HfTaNbC3 (I4mm) by SCAN → N(E) within ~0.2 eV of EF 0.296 states/eV per atom
Ti2ZrN2O (I4mm), +1.5% biaxial strain in the (100) plane, other dimensions held by PBEsol → N(E) within ~0.2 eV of EF 0.521 states/eV per atom, strain-induced change in total energy 7.886 meV atom⁻¹, ⟨σ∥⟩ (tension positive) 7.750 GPa
TaS2, sheet by LDA → N(E) within ~0.2 eV of EF 0.732 states/eV per atom
NiPt3GeSi3 (Pm), at 4 GPa by PBE → N(E) within ~0.2 eV of EF 0.273 states/eV per atom
TaMo3N4 (R-3m), at 1.5 GPa by optB88-vdW → N(E) within ~0.2 eV of EF 0.638 states/eV per atom
NiCu2Al2 (R3m) by PBEsol → N(E) within ~0.2 eV of EF 0.476 states/eV per atom, direction-averaged Drude plasma frequency 5.606 eV, ωp (basal plane) 5.715 eV, c-axis unscreened plasma energy 5.381 eV, orientation-averaged ρλ product 9.449 10⁻¹⁶ Ω m², ρλ perpendicular to the c-axis 8.302 10⁻¹⁶ Ω m²
Cu2La (P6/mmm) by PBE → N(E) within ~0.2 eV of EF 0.638 states/eV per atom, average band velocity magnitude at EF 5.252 10⁵ m/s
hexagonal close-packed Tl, +1% biaxial strain in the (0001) plane, other dimensions held by PBEsol → N(E) within ~0.2 eV of EF 0.419 states/eV per atom, average band velocity magnitude at EF 11.27 10⁵ m/s, strain-induced change in total energy 1.266 meV atom⁻¹, ⟨σ∥⟩ (tension positive) 0.710 GPa
CuAgCd (Imma), -2% biaxial strain in the (010) plane by AM05 → N(E) within ~0.2 eV of EF 0.324 states/eV per atom
SiGe7 (Cm) by PBEsol → N(E) within ~0.2 eV of EF 0.021 states/eV per atom
NiAs-type CrTe (P63/mmc), +1.5% shear strain between [11-20] and [0001] by PBE → N(E) within ~0.2 eV of EF 0.559 states/eV per atom, average band velocity magnitude at EF 3.729 10⁵ m/s, spin polarization near EF 41.84 %, largest atomic spin magnetic moment 3.361 μ_B, strain-induced change in total energy 0.476 meV atom⁻¹, shear stress 0.429 GPa [measured: unstrained CrTe (NiAs type, P63/mmc): ordered moment 2.45 μB (for Cr)]
NbTaS4, sheet by PW91 → N(E) within ~0.2 eV of EF 0.761 states/eV per atom
IrRu3 (Pmm2) by BLYP → N(E) within ~0.2 eV of EF 0.939 states/eV per atom, average band velocity magnitude at EF 5.231 10⁵ m/s
WNbO4 (P-6m2), +1.5% biaxial strain in the (0001) plane by LDA → N(E) within ~0.2 eV of EF 0.413 states/eV per atom
ZrHfSe4 (R-3m), +1.5% biaxial strain in the (0001) plane by PBE → N(E) within ~0.2 eV of EF 0.293 states/eV per atom
WC-type ZrTe by r2SCAN+SOC (remark: doubtful) → N(E) within ~0.2 eV of EF 0.140 states/eV per atom